compound & system & method & remark & In 1s XPS binding energy shift (initial-state approximation) referenced to the mean of all In sites in the defect-free film [eV] & initial-state In 1s core-level shift (CLS) from the same atom's binding energy in the pristine structure [eV] \\
\hline
amorphous InGaZnO4 of low density (5.53 g/cm³) & In atom (bonded to 4 O; to 5 O without the defect; 2.42 Å from the defect) at an O vacancy (charge +2; the missing O was bonded to 1 In, 2 Ga and 1 Zn; nearest metals In at 2.4 Å, Ga at 2.5 Å, Zn at 2.5 Å, Ga at 2.7 Å and Ga at 3.3 Å) & r2SCAN & not checked against measurements; a learned potential made the glass; without the cell's charged background, about 0.2 eV higher per unit of positive charge; with the core hole its sign may differ & 0.37 & 0.50 \\